First-principles data

MgCdAs4 (P2221), 2 + 2 superlattice; r2SCAN meta-GGA; average volume per atom: 24.8 Å³/atom
TaNbRu (I4mm); r2SCAN meta-GGA; formation energy from the elements: -0.28 eV per atom